Calculated properties

Task: estimate the DFT-LDA result for Ge₃Sn₂C₃ (P6̄m2).
Answer: mean density of states in a window of roughly ±0.2 eV centred on EF 0.362 states/eV per atom

Task: estimate the GGA-PBEsol result for WCu₈ (I4/mmm) (on the lattice of WNi8).
Answer: mean density of states in a window of roughly ±0.2 eV centred on EF 0.571 states/eV per atom, Hill-averaged shear modulus GH 71.95 GPa, E_VRH 198.9 GPa, single-crystal elastic constant C11 421.8 GPa, single-crystal elastic constant C12 153.5 GPa and single-crystal elastic constant C13 265.4 GPa

Q: What does LAK give for Ta₃Pd₂ (I4/mmm) (-3% biaxial strain in the (100) plane)?
A: The mean density of states in a window of roughly ±0.2 eV centred on EF is 0.690 states/eV per atom.

Q: What does HSE12s give for Nb2Mo5 (I4/mmm)?
A: The mean density of states in a window of roughly ±0.2 eV centred on EF is 0.402 states/eV per atom.

Q: What does HSE06 hybrid DFT give for TaTiMoPd (P4mm) (on the lattice of HfTiMoPd)?
A: The mean density of states in a window of roughly ±0.2 eV centred on EF is 0.529 states/eV per atom and the mean magnitude of the group velocity on the Fermi surface is 4.821 10⁵ m/s.

Q: What does vdW-DF-cx give for TiPt₂Al₅ (I4/mmm)?
A: The mean density of states in a window of roughly ±0.2 eV centred on EF is 0.309 states/eV per atom.

Task: estimate the HSE06 hybrid DFT result for Mg₂CdY₃Cu₃ (Amm2) (-0.75% biaxial strain in the (001) plane).
Answer: mean density of states in a window of roughly ±0.2 eV centred on EF 0.634 states/eV per atom, E_strained − E_unstrained 0.820 meV per atom and half-trace of the in-plane stress tensor (compression negative) -0.768 GPa

Task: estimate the HSE06 hybrid DFT result for Ta₃ZrW₂C₃ (P3m1).
Answer: mean density of states in a window of roughly ±0.2 eV centred on EF 0.386 states/eV per atom

Q: What does r2SCAN meta-GGA give for NbRu₂Ag (P4/mmm)?
A: The mean density of states in a window of roughly ±0.2 eV centred on EF is 0.875 states/eV per atom and the mean magnitude of the group velocity on the Fermi surface is 3.719 10⁵ m/s.

Q: What does r2SCAN+SOC give for a sheet of TiTe2?
A: The mean density of states in a window of roughly ±0.2 eV centred on EF is 0.425 states/eV per atom.

Task: estimate the vdW-DF-cx result for ZrSeTe (C2/m).
Answer: mean density of states in a window of roughly ±0.2 eV centred on EF 0.135 states/eV per atom

Q: What does rVV10 give for Sn₂GeCuSe₄ (Pm)?
A: The mean density of states in a window of roughly ±0.2 eV centred on EF is 0.526 states/eV per atom.

Q: What does r2SCAN meta-GGA give for carbon dioxide (Fm3̄m)?
A: The mean density of states in a window of roughly ±0.2 eV centred on EF is 0.629 states/eV per atom and the mean magnitude of the group velocity on the Fermi surface is 4.115 10⁵ m/s.

Q: What does r2SCAN+rVV10 give for LiS₈ (Cm)?
A: The mean density of states in a window of roughly ±0.2 eV centred on EF is 0.195 states/eV per atom.

Q: What does SCAN+rVV10 give for ScIrCoGe (F4̄3m)?
A: The mean density of states in a window of roughly ±0.2 eV centred on EF is 0.295 states/eV per atom, the mean magnitude of the group velocity on the Fermi surface is 5.275 10⁵ m/s, the DOS spin polarization near EF is 74.47 % and the largest atomic spin magnetic moment is 1.383 μB.

Q: What does TM give for CoCuAl₂ (I4/mmm) (+2% uniaxial strain along [110])?
A: The mean density of states in a window of roughly ±0.2 eV centred on EF is 0.487 states/eV per atom.